* orthorhombic InAsO4 [#63]: r²SCAN NN As–O separation 1.66 Å, NN In–O separation 2.09 Å
* hexagonal NaIO3 [#173]: r²SCAN NN I–O separation 1.81 Å, NN Na–O separation 2.33 Å
* C17H14BrNO4 [P-1]: r2SCAN+rVV10 NN C–Br separation 1.91 Å
* K2Mg2Be3F12 [P213]: r²SCAN NN Be–F separation 1.53 Å, NN Mg–F separation 1.96 Å, NN K–F separation 2.79 Å
* NaMnVCl6 [P-31c]: r2SCAN+U NN V–Cl separation 2.40 Å, NN Mn–Cl separation 2.54 Å, NN Na–Cl separation 2.82 Å
* Cs2LiPuF6 [Fm-3m]: r²SCAN NN Li–F separation 2.17 Å, NN Pu–F separation 2.29 Å, NN Cs–F separation 3.15 Å
* orthorhombic intermetallic MgHf5Ru6 [#71]: r²SCAN NN Hf–Ru separation 2.73 Å, NN Mg–Ru separation 2.80 Å
* orthorhombic calcium yttrium sulfide (Ca2YS3) [#71]: r²SCAN NN Y–S separation 2.78 Å, NN Ca–S separation 2.81 Å
* cubic barium uranium nitride (BaU2N4) [#227]: r²SCAN NN U–N separation 2.28 Å, NN Ba–N separation 2.65 Å
* tetragonal intermetallic Sr2Au4In3Bi [#115]: r²SCAN NN Au–In separation 2.67 Å, NN Au–Bi separation 2.91 Å, NN Sr–Au separation 3.61 Å
* orthorhombic thallium indium fluoride (TlIn3F10) [#51]: r²SCAN NN In–F separation 2.08 Å, NN Tl–F separation 2.67 Å
* tetragonal scandium titanium indium carbide (ScTi2InC) [#123]: r²SCAN NN Ti–C separation 2.13 Å, NN Sc–C separation 2.24 Å, NN Sc–In separation 3.01 Å
* tetragonal beryllium manganese selenide (Be4MnSe5) [#82]: r²SCAN NN Be–Se separation 2.24 Å, NN Mn–Se separation 2.50 Å
* tetragonal intermetallic NbVCrRu [#99]: r²SCAN NN V–Cr separation 2.55 Å, NN V–Ru separation 2.63 Å, NN Nb–Cr separation 2.65 Å
* monoclinic titanium niobium oxide (TiNbO4) [#8]: r2SCAN+U NN Ti–O separation 1.87 Å, NN Nb–O separation 1.90 Å
* orthorhombic Pd8Ge2As [#71]: r²SCAN NN Pd–As separation 2.52 Å, NN Pd–Ge separation 2.53 Å
* orthorhombic intermetallic Mn3NiPd4 [#69]: r²SCAN NN Mn–Pd separation 2.66 Å, NN Ni–Pd separation 2.68 Å
* orthorhombic chromium nickel boride (Cr3NiB2) [#42]: r²SCAN shortest B–B distance 2.11 Å, NN Ni–B separation 2.17 Å, NN Cr–B separation 2.18 Å
* rhombohedral CsIBr2 [#166]: r2SCAN+rVV10 NN I–Br separation 2.72 Å, NN Cs–Br separation 3.62 Å
* monoclinic potassium copper scandium fluoride (KCuScF6) [#5]: r²SCAN NN Cu–F separation 1.92 Å, NN Sc–F separation 1.96 Å, NN K–F separation 2.64 Å
* ZrRu6Al5 [Immm]: r²SCAN NN Ru–Al separation 2.57 Å, NN Zr–Ru separation 2.68 Å
* cubic intermetallic Sc2PdCu [#225]: r²SCAN NN Sc–Cu separation 2.83 Å, NN Sc–Pd separation 2.83 Å
* orthorhombic copper aluminum fluoride (Cu2AlF6) [#58]: r²SCAN NN Al–F separation 1.80 Å, NN Cu–F separation 1.98 Å
* tetragonal intermetallic Ti6MoRu [#139]: r²SCAN NN Ti–Mo separation 2.66 Å, NN Ti–Ru separation 2.66 Å, shortest Ti–Ti distance 2.87 Å
* orthorhombic intermetallic Y5PdIn2 [#55]: r²SCAN NN Y–Pd separation 2.84 Å, NN Y–In separation 3.18 Å
* orthorhombic CuInZrTeSe2 [#63]: r2SCAN+rVV10 NN Cu–Se separation 2.41 Å, NN Cu–Te separation 2.59 Å, NN Zr–Se separation 2.73 Å, NN In–Se separation 3.18 Å
* Bi2CdIrO8 [Cmmm]: r²SCAN NN Ir–O separation 1.93 Å, NN Bi–O separation 2.15 Å, NN Cd–O separation 2.15 Å
* zeta-V2O5: r²SCAN NN V–O separation 1.55 Å
* tetragonal Ca3FeAlHf2SiO12 [#122]: r2SCAN+U NN Si–O separation 1.64 Å, NN Al–O separation 1.78 Å, NN Fe–O separation 1.88 Å, NN Hf–O separation 2.05 Å, NN Ca–O separation 2.36 Å
* V2Rh3Cu [P2/m]: r²SCAN NN V–Rh separation 2.55 Å, NN Rh–Cu separation 2.62 Å
* monoclinic intermetallic Ti4Nb2Bi [#5]: r²SCAN shortest Nb–Nb distance 2.62 Å, NN Ti–Nb separation 2.72 Å, shortest Ti–Ti distance 2.72 Å, NN Ti–Bi separation 2.83 Å
* monoclinic VSi2O6 [#15]: r2SCAN+U NN Si–O separation 1.61 Å, NN V–O separation 1.81 Å